Computed values

monoclinic HfO2, Ni(Hf), charge 0, spin 1, about C1 symmetry, nucleus: Ni with 6 O at 1.86 to 2.18 Å, part of the defect and with the most spin by r2SCAN on HSE06 geometries (remark: transition-metal guests' couplings missed their lab check; the ground state is unsure; much of the isotropic part may be the PAW potential's error; the orbital term is left out, and may be large) → ⁶¹Ni isotropic hyperfine coupling constant a_iso 21.8 MHz
4H-SiC, Ni(i), 4H polytype, charge +1, spin 1/2, about Cs symmetry, nucleus: Ni with 4 C at 1.90 to 2.07 Å and 6 Si at 2.22 to 2.37 Å, part of the defect and with the most spin by DD-PBE0 on HSE06 geometries (remark: transition-metal guests' couplings missed their lab check; much of the isotropic part may be the PAW potential's error; the orbital term is left out, and may be large) → ⁶¹Ni isotropic hyperfine coupling constant a_iso 36.0 MHz